{"compound": "P", "space_group": "P-3m1", "system": "sheet, 2 layers", "method": "rev-vdW-DF2", "CBM depth below vacuum [eV]": 4.67}
{"compound": "hexagonal LaH3O3", "space_group": "P63/m", "system": "(0001) surface, 3.8 Å film", "method": "r2SCAN meta-GGA", "CBM depth below vacuum [eV]": 1.08}
{"compound": "rhombohedral Na2ZrCl6", "space_group": "R-3", "system": "2D slab, 2 layers", "method": "HSE06+D3(BJ)", "CBM depth below vacuum [eV]": 3.94}
{"compound": "tetragonal MgB2S4", "space_group": "I4/m", "system": "(101) surface plane, 12.3 Å film", "method": "DFT (PBEsol)", "CBM depth below vacuum [eV]": 3.82}
{"compound": "monoclinic In2Al3PAs4", "space_group": "Cm", "system": "(010) surface plane, 6.1 Å film", "method": "HSE06 hybrid DFT", "CBM depth below vacuum [eV]": 4.62}
{"compound": "orthorhombic ordered Mg0.5Cd0.5O", "space_group": "Pmmn", "system": "(010) surface plane, 6.7 Å film", "method": "MS0", "CBM depth below vacuum [eV]": 3.31}
{"compound": "SrZnO2", "space_group": "R-3m", "system": "(11-20) surface, 7.6 Å film", "method": "EV93", "CBM depth below vacuum [eV]": 1.86}
{"compound": "ZrPt2S6", "space_group": "C2/m", "system": "sheet, 2 layers", "method": "DFT-LDA", "remark": "doubtful: the cells may differ in a second way, such as a distortion that only some of them made, so their differences needn't come from the stated change", "CBM depth below vacuum [eV]": 5.15}
{"compound": "La2GeI2", "space_group": "R-3m", "system": "sheet, 2 layers", "method": "DFT-LDA", "CBM depth below vacuum [eV]": 4.87}
{"compound": "SnO2", "space_group": "P-3m1", "system": "sheet, 2 layers", "lab value": "SnO2 (P42/mnm): electron affinity 4.8 eV", "method": "optB88-vdW", "CBM depth below vacuum [eV]": 6.48}
{"compound": "monoclinic SrIn2I4", "space_group": "C2/m", "system": "(100) surface plane, 6.1 Å film", "method": "DFT (PBEsol)", "CBM depth below vacuum [eV]": 3.25}
{"compound": "rhombohedral CdHg4Se2Te3", "space_group": "R3m", "system": "(11-20) surface plane, 9.0 Å film", "method": "HSE06 hybrid DFT", "remark": "doubtful: the cells may differ in a second way, such as a distortion that only some of them made, so their differences needn't come from the stated change", "CBM depth below vacuum [eV]": 4.18}